Simulation summary

We ran r²SCAN on V₄Mo₃Tc in I4/mmm, No. 139 and found that its formation energy is -0.22 eV per atom.

When ThMnSi in Pnma, No. 62 is calculated with SCAN, the density is 8.65 g/cm³ and the states at Fermi level is 0.48 per eV per atom.

When Zn₂Ni(BF₄)₂F₆ in R-3, No. 148 is calculated with r2SCAN+rVV10, the density is 3.80 g/cm³, the energy above competing phases is 9 meV/atom and the cohesive energy is 4.33 eV/atom.

When Gd2Hf2O7 in Fd-3m is calculated with r²SCAN, the volume is 13.3 Å³ per atom.

When RbPtSb in P213 is calculated with r²SCAN, the density is 7.20 g/cm³, the energy above competing phases is -51 meV/atom, the cohesive energy is 3.57 eV/atom and the states at Fermi level is 0.20 per eV per atom.

When ordered Ta₀.₅Nb₀.₅Ru₃ in Fm-3m, No. 225 is calculated with revTPSS, the volume is 14.3 Å³ per atom.

When MgZn₂As₂ in P-3m1, No. 164 is calculated with HSE06, the calculated least direct gap is 1.48 eV, the calculated band gap with spin-orbit coupling is 0.59 eV, the density is 5.26 g/cm³ and the energy above competing phases is -19 meV/atom.

We ran HSE06 on CuAlTeS in Cc, No. 9 and found that its formation energy is -0.71 eV per atom.

We ran r²SCAN on CuTa2O6 in P1 (remark: the magnetic order is undecided) and found that its largest atomic moment is 0.66 μB, its magnetisation is 0.11 T and its lead of parallel spins over the best other order is -3 meV per magnetic atom.

We ran r²SCAN on the (031) face of LuHf₂Pt₃Sn₂Bi in Imm2, No. 44 (remark: may be polar) and found that its surface energy is 1.58 J/m².

When La29As24Te4Se3 in I4/mmm is calculated with r2SCAN+rVV10, the formation energy is -1.84 eV per atom.

We ran r2SCAN+rVV10 on Ba3InAs3 in Pnma and found that its bulk modulus is 35 GPa.

We ran r²SCAN on the (112) face of Ir₆CuBeGa₄ in P4mm, No. 99 and found that its surface energy is 2.01 J/m².

We ran r²SCAN on the (20-23) face of B8 magnesium telluride and found that its surface energy is 0.43 J/m².

We ran r²SCAN on Cs₆Ga₁₃Ge₁₃As₈ in F-43m, No. 216 and found that its formation energy is -0.29 eV per atom.

We ran r²SCAN on CaZr₈Mo₄Sn₃B₂₀ in P-3m1, No. 164 and found that its density is 6.51 g/cm³, its energy above competing phases is 72 meV/atom, its cohesive energy is 6.44 eV/atom and its states at Fermi level is 0.21 per eV per atom.

When Ag₃BiF₆ in P2₁/c, No. 14 is calculated with r2SCAN+rVV10, the shear modulus is 8 GPa and the Young's modulus is 23 GPa.

When ScNiSi₂ in Cmcm, No. 63 is calculated with r2SCAN+rVV10, the mean energy of a set of vacancies is 1.72 eV.

We ran r²SCAN on gadolinium borate in C2/c, No. 15 and found that its shear modulus is 95 GPa and its Young's modulus is 241 GPa.

When the (010) face of K₂HfTe₃ in C2/m, No. 12 is calculated with r2SCAN+rVV10, the surface energy is 0.43 J/m².

When BaPbTe₂ in Fd-3m, No. 227 is calculated with r²SCAN, the density is 6.31 g/cm³, the energy above competing phases is 32 meV/atom and the cohesive energy is 3.63 eV/atom.

We ran r2SCAN+rVV10 on Cd₇Sb₂Te₄ in C2/c, No. 15 and found that its shear modulus is 15 GPa and its Young's modulus is 39 GPa.

When the (100) face of Ba₄Ru₆O₁₉ in I23, No. 197 (slab: large) is calculated with RPBE, the adsorption energy of OH by RPBE is 0.19 eV, the adsorption energy of OOH by RPBE is 3.32 eV and the adsorption energy of OH less that of OOH by RPBE is -3.13 eV.

We ran r²SCAN on the (010) surface of Ti3BO in Pmn21 and found that its surface energy is 2.53 J/m².

We ran r2SCAN+U on copper aluminate in P4₁22, No. 91 and found that its largest atomic moment is 0.72 μB, its magnetisation is 0.00 T and its lead of parallel spins over the best other order is -14 meV per magnetic atom.

We ran r²SCAN on Y2AlSi2 in Immm and found that its bulk modulus is 92 GPa.

We ran r²SCAN on the (001) face of dicobalt germanide in Pnma, No. 62 and found that its work function is 4.64 eV.

We ran r²SCAN on the (001) face of TiCuGe in I4/mmm, No. 139 and found that its surface energy is 1.60 J/m².

We ran r2SCANh on LiNb₈O₁₆ in P-1, No. 2 and found that its density is 5.90 g/cm³ and its energy above competing phases is 51 meV/atom.

We ran r²SCAN on Hf3GeO8 in I-42m and found that its density is 9.42 g/cm³, its energy above competing phases is 12 meV/atom and its cohesive energy is 7.11 eV/atom.

We ran r²SCAN on Ca2AuN in Cmcm and found that its formation energy is -0.93 eV per atom.

When Sr₃SiN₃ in R-3, No. 148 is calculated with HSE06, the calculated least direct gap is 0.68 eV.